Compound  Symmetry  Theory  Polycrystalline shear wave velocity [km/s]  Debye characteristic temperature from elastic data [K]
Pb2HfGeO8  Cmmm  DFT (PBEsol)  2.884  414.3
Cd3SbClI2  Pm  DFT (PBEsol)  1.122  112.1
Cd6Se3Te2S  P31m  Stillinger-Weber (force field)  2.194  236.2
CsRb3Ca4As2Sb2  I4mm  DFT (PBEsol)  1.740  172.6
Cd3HgSSe3  Pm  Stillinger-Weber (force field)  2.186  241.5
Sr4SSe3  Pmmm  DFT (PBEsol)  2.619  281.4
Zn2LiNaK2Te4  C222  DFT (PBEsol)  1.455  157.8
Pd2Fe4Nb5Ti  I4/mmm  MACE-MPA-0 (machine-learned potential)  2.100  287.0
ZnMgSi2Sb2P2  C2  PET-OMAD-S (machine-learned potential)  2.678  310.3
Zr3NiN  Cmcm  DFT (PBEsol)  3.392  449.7
V2YLaO8  I-4m2  DFT (PBEsol)  3.031  420.6
NiCu5Co2  P2/m  EAM (force field)  2.619  385.4